{"formula": "aqueous cleavage of the Si-O bond of Si(OH)3-OPO(OH)2 (a cluster model of phosphosilicate glass) by F⁻", "case": "3 further explicit waters, etchant at 1 mol/L, associative path", "xc": "DLPNO-CCSD(T)/CBS//B3LYP-D4 plus ωB97M-V/SMD solvation", "remark": "this method missed its lab check", "Gibbs free energy of association of the separated reactants into the reactant complex at 25 °C [kJ/mol]": -27.4, "ΔG_TS1 referenced to the separate reactants (Si–F bond making and H transfer, T = 25 °C) [kJ/mol]": 5.2, "ΔG(separated reactants → intermediate adduct) at 25 °C [kJ/mol]": -36.9, "free energy of the second transition state (Si–O bond breaking) relative to the isolated reactants at 25 °C [kJ/mol]": -28.4, "relative free energy of the product complex (PC) at 25 °C, with the sum of the isolated reactants set to zero [kJ/mol]": -45.1}
{"formula": "Si–Ge bond cleavage in SiH(GeH3)2-GeH3 (a cluster model of SiGe) by F⁻ in aqueous solution", "case": "3 further explicit waters, etchant at 1 mol/L, associative path", "xc": "ωB97M-V/C-PCM//B3LYP-D4", "remark": "this method missed its lab check", "Gibbs free energy of association of the separated reactants into the reactant complex at 25 °C [kJ/mol]": 47.1, "Gibbs free energy of the first transition state (Si-F bond formation) relative to the separated reactants at 25 °C [kJ/mol]": 60.3, "ΔG(INT1, adduct) at 25 °C relative to separated reactants [kJ/mol]": 42.9, "Gibbs free energy of the second intermediate (bond cleaved, new group on the central atom) relative to the separated reactants at 25 °C [kJ/mol]": 73.3, "TS3 free energy relative to the reactants at infinite separation (Si-O bond-forming step with H transfer, T = 25 °C) [kJ/mol]": 84.4, "relative free energy of the product complex (PC) at 25 °C, with the sum of the isolated reactants set to zero [kJ/mol]": -10.7}
{"formula": "the aqueous oxidation of the Si-Si bond of SiH(OSiH3)2-SiH3 (a cluster model of silicon's native oxide) by H2O2", "case": "3 further explicit waters, etchant at 1 mol/L, multistep oxidation", "xc": "r2SCAN-D4/SMD//B3LYP-D4", "remark": "this method missed its lab check", "Gibbs free energy of association of the separated reactants into the reactant complex at 25 °C [kJ/mol]": 32.0, "ΔG(separated reactants → intermediate adduct) at 25 °C [kJ/mol]": 55.5, "ΔG(25 °C) for separated reactants → TS2 (Si–Si and O–O cleavage with Si–O formation and H transfer) [kJ/mol]": 55.6, "relative free energy of the product complex (PC) at 25 °C, with the sum of the isolated reactants set to zero [kJ/mol]": -509.6}
{"formula": "the aqueous cleavage of the Si-O bond of Si(OSiH3)2Cl-OSiH3 (a cluster model of SiO2) by F⁻", "case": "3 further explicit waters, etchant at 1 mol/L, associative path", "xc": "ωB97M-V/C-PCM//B3LYP-D4", "remark": "this method missed its lab check", "Gibbs free energy of association of the separated reactants into the reactant complex at 25 °C [kJ/mol]": 38.1, "Gibbs free energy of the first transition state (Si-F bond formation) relative to the separated reactants at 25 °C [kJ/mol]": 34.4, "ΔG(separated reactants → intermediate adduct) at 25 °C [kJ/mol]": -9.8, "free energy of the second transition state (Si–O bond breaking) relative to the isolated reactants at 25 °C [kJ/mol]": 88.5, "relative free energy of the product complex (PC) at 25 °C, with the sum of the isolated reactants set to zero [kJ/mol]": 5.3}
{"formula": "OH⁻ attack on SiH3-H in water leading to Si–H cleavage", "case": "3 further explicit waters, etchant at 1 mol/L, associative path", "xc": "PBE0-D3(BJ)/SMD//B3LYP-D4", "remark": "this method missed its lab check", "Gibbs free energy of association of the separated reactants into the reactant complex at 25 °C [kJ/mol]": 27.3, "Gibbs free energy of the first transition state (Si-O bond formation) relative to the separated reactants at 25 °C [kJ/mol]": 52.8, "ΔG(INT1, adduct) at 25 °C relative to separated reactants [kJ/mol]": 38.0, "free energy of the second transition state (Si–H bond breaking) relative to the isolated reactants at 25 °C [kJ/mol]": 63.9, "Gibbs free energy of the second intermediate (bond cleaved, new group on the central atom) relative to the separated reactants at 25 °C [kJ/mol]": 42.2, "relative Gibbs energy of the third transition state (hydrogen transfer, 25 °C, separated reactants = 0) [kJ/mol]": 44.0}
{"formula": "Si–O bond scission by water in the low-k SiOCH cluster model Si(CH3)(OH)2–OSi(OH)3 under aqueous conditions", "case": "3 further explicit waters, in pure water, associative path", "xc": "ωB97M-V/C-PCM//B3LYP-D4", "remark": "this method missed its lab check", "Gibbs free energy of association of the separated reactants into the reactant complex at 25 °C [kJ/mol]": 3.6, "ΔG(separated reactants → intermediate adduct) at 25 °C [kJ/mol]": 106.7, "relative free energy of the product complex (PC) at 25 °C, with the sum of the isolated reactants set to zero [kJ/mol]": 22.7}
{"formula": "the aqueous cleavage of the Nb-O bond of NbO(OH)2-ONbO(OH)2 (a cluster model of Nb2O5) by OH⁻", "case": "3 further explicit waters, etchant at 1 mol/L, hydrolysis", "xc": "LC-ωPBE-D3(BJ)/SMD//B3LYP-D4", "remark": "this method missed its lab check; includes the metal's uptake of water; the metal may hold too few waters; forms with a further bridge, which can be much lower, were left out", "Gibbs free energy of association of the separated reactants into the reactant complex at 25 °C [kJ/mol]": -73.6, "Gibbs free energy of activation for Nb–O bond cleavage at 25 °C relative to the separated reactants [kJ/mol]": -12.7, "relative free energy of the product complex (PC) at 25 °C, with the sum of the isolated reactants set to zero [kJ/mol]": -16.9}
{"formula": "aqueous cleavage of the As-O bond of As(OH)2-OAs(OH)2 (a cluster model of the native oxide of a III-V compound of As) by OH⁻", "case": "3 further explicit waters, etchant at 1 mol/L, associative path", "xc": "ωB97M-V/SMD//B3LYP-D4", "remark": "this method missed its lab check", "Gibbs free energy of association of the separated reactants into the reactant complex at 25 °C [kJ/mol]": -8.7, "Gibbs free energy of the first transition state (As-O bond formation) relative to the separated reactants at 25 °C [kJ/mol]": 37.2, "ΔG(separated reactants → intermediate adduct) at 25 °C [kJ/mol]": 33.1, "free energy of the second transition state (As–O bond breaking) relative to the isolated reactants at 25 °C [kJ/mol]": 43.9, "relative free energy of the product complex (PC) at 25 °C, with the sum of the isolated reactants set to zero [kJ/mol]": -10.2}
{"formula": "the aqueous cleavage of the Si-Si bond of Si(BH3⁻)(SiH3)(OH)-SiH3 (a cluster model of silicon with boron) by HF", "case": "3 further explicit waters, etchant at 1 mol/L, direct path with no adduct", "xc": "DLPNO-CCSD(T)/CBS//B3LYP-D4 plus ωB97M-V/SMD solvation", "remark": "this method missed its lab check", "Gibbs free energy of association of the separated reactants into the reactant complex at 25 °C [kJ/mol]": 21.3, "Gibbs energy of the first transition state relative to the separated reactants (Si-F forms, Si-Si breaks and 2 H transfers, 25 °C) [kJ/mol]": 111.8, "Gibbs free energy of the intermediate (bond cleaved, new group on the central atom) relative to the separated reactants at 25 °C [kJ/mol]": 75.7, "relative free energy of the product complex (PC) at 25 °C, with the sum of the isolated reactants set to zero [kJ/mol]": -90.1}
{"formula": "aqueous reaction Si(NH2)3-N(SiH3)2 + HF + H3O⁺ (Si–N cleavage, silicon nitride cluster model)", "case": "3 further explicit waters, etchant at 1 mol/L, its parts already together, associative path", "xc": "LC-ωPBE-D3(BJ)/SMD//B3LYP-D4", "remark": "this method missed its lab check", "Gibbs free energy of association of the separated reactants into the reactant complex at 25 °C [kJ/mol]": -29.6, "Gibbs free energy of the first transition state (Si-O bond formation) relative to the separated reactants at 25 °C [kJ/mol]": -26.6, "ΔG(INT1, adduct) at 25 °C relative to separated reactants [kJ/mol]": -48.4, "ΔG of the second intermediate vs. separated reactants (adduct, 25 °C) [kJ/mol]": -94.7, "Gibbs energy of the third reaction intermediate (adduct) minus the summed Gibbs energies of the individual reactants at 25 °C [kJ/mol]": -92.1, "Gibbs energy change from the isolated reactants to the fourth transition state (silicon–fluorine bond formation) at 25 °C [kJ/mol]": -64.6}
{"formula": "Si-O bond-breaking step in wet etching of low-k SiCOH (modeled by the Si(CH3)(OH)2-OH cluster) by aqueous HF2⁻", "case": "3 further explicit waters, etchant at 1 mol/L, associative path", "xc": "DLPNO-CCSD(T)/CBS//B3LYP-D4 plus ωB97M-V/SMD solvation", "remark": "this method missed its lab check", "Gibbs free energy of association of the separated reactants into the reactant complex at 25 °C [kJ/mol]": 11.5, "ΔG_TS1 referenced to the separate reactants (Si–F bond making and H transfer, T = 25 °C) [kJ/mol]": 71.5, "ΔG(INT1, adduct) at 25 °C relative to separated reactants [kJ/mol]": 43.6, "G_rel of the 2nd TS (2 H transfers, T = 25 °C, zero at isolated reactants) [kJ/mol]": 60.4, "ΔG of the second intermediate vs. separated reactants (adduct, 25 °C) [kJ/mol]": 41.4, "Gibbs energy of the third reaction intermediate (adduct) minus the summed Gibbs energies of the individual reactants at 25 °C [kJ/mol]": 40.1}
{"formula": "aqueous cleavage of the Si-O bond of Si(OH)2-O in the ring Si(OH)2O(SiH2O)4 (a cluster model of SiO2) by OH⁻", "case": "3 further explicit waters, etchant at 1 mol/L, associative path", "xc": "PBE0-D3(BJ)/SMD//B3LYP-D4", "remark": "this method missed its lab check", "Gibbs free energy of association of the separated reactants into the reactant complex at 25 °C [kJ/mol]": -27.7, "ΔG_TS1 referenced to the separate reactants (Si–O bond making and H transfer, T = 25 °C) [kJ/mol]": 40.7, "ΔG(separated reactants → intermediate adduct) at 25 °C [kJ/mol]": 6.4, "free energy of the second transition state (Si–O bond breaking) relative to the isolated reactants at 25 °C [kJ/mol]": 25.5, "relative free energy of the product complex (PC) at 25 °C, with the sum of the isolated reactants set to zero [kJ/mol]": -32.0}
{"formula": "aqueous oxidation of the Si-Si bond of SiH3-SiH3 (a cluster model of silicon) by H2O2 with H3O⁺", "case": "3 further explicit waters, etchant at 1 mol/L, its parts already together, one-step oxidation", "xc": "DLPNO-CCSD(T)/CBS//B3LYP-D4 plus ωB97M-V/SMD solvation", "remark": "this method missed its lab check", "Gibbs free energy of association of the separated reactants into the reactant complex at 25 °C [kJ/mol]": 28.1, "Gibbs energy of the transition state relative to the separated reactants (2 Si-O bonds form, Si-Si breaks, O-O breaks and 3 H transfers, 25 °C) [kJ/mol]": 126.4, "relative free energy of the product complex (PC) at 25 °C, with the sum of the isolated reactants set to zero [kJ/mol]": -496.6}
{"formula": "aqueous reaction SiF3-N(SiH3)2 + HF + H3O⁺ (Si–N cleavage, silicon nitride cluster model)", "case": "3 further explicit waters, etchant at 1 mol/L, its parts already together, associative path", "xc": "r2SCAN-D4/SMD//B3LYP-D4", "remark": "this method missed its lab check", "Gibbs free energy of association of the separated reactants into the reactant complex at 25 °C [kJ/mol]": 32.5, "ΔG_TS1 referenced to the separate reactants (Si–F bond making and H transfer, T = 25 °C) [kJ/mol]": 47.1, "ΔG(INT1, adduct) at 25 °C relative to separated reactants [kJ/mol]": 33.3, "relative Gibbs energy of TS2 (hydrogen transfer, 25 °C, separated reactants as zero) [kJ/mol]": 33.8, "ΔG of the second intermediate vs. separated reactants (adduct, 25 °C) [kJ/mol]": 4.1, "relative Gibbs energy of TS3 (Si-N scission, 25 °C, separated reactants = 0) [kJ/mol]": 12.3}
{"formula": "aqueous cleavage of the Si-Si bond of SiH2(OH)-SiH2CH3 (a cluster model of carbon-doped silicon) by OH⁻", "case": "3 further explicit waters, etchant at 1 mol/L, associative path", "xc": "ωB97M-V/C-PCM//B3LYP-D4", "remark": "this method missed its lab check", "Gibbs free energy of association of the separated reactants into the reactant complex at 25 °C [kJ/mol]": -11.5, "Gibbs free energy of the first transition state (Si-O bond formation) relative to the separated reactants at 25 °C [kJ/mol]": 37.2, "ΔG(separated reactants → intermediate adduct) at 25 °C [kJ/mol]": 12.4, "Gibbs free energy of TS2 (Si–Si cleavage and H transfer) relative to the separated reactants at 25 °C [kJ/mol]": 36.1, "relative free energy of the product complex (PC) at 25 °C, with the sum of the isolated reactants set to zero [kJ/mol]": -117.7}
{"formula": "H3PO4-mediated Si–O bond scission in the SiO2 model cluster Si(OSiH3)F2-OSiH3 in water", "case": "3 further explicit waters, etchant at 1 mol/L, associative path", "xc": "DLPNO-CCSD(T)/CBS//B3LYP-D4 plus ωB97M-V/SMD solvation", "remark": "this method missed its lab check", "Gibbs free energy of association of the separated reactants into the reactant complex at 25 °C [kJ/mol]": 35.0, "ΔG(INT1, adduct) at 25 °C relative to separated reactants [kJ/mol]": 54.0, "ΔG of the second intermediate vs. separated reactants (adduct, 25 °C) [kJ/mol]": 67.6, "relative Gibbs energy of TS3 (Si-O scission, 25 °C, separated reactants = 0) [kJ/mol]": 71.8, "relative free energy of the product complex (PC) at 25 °C, with the sum of the isolated reactants set to zero [kJ/mol]": 57.0}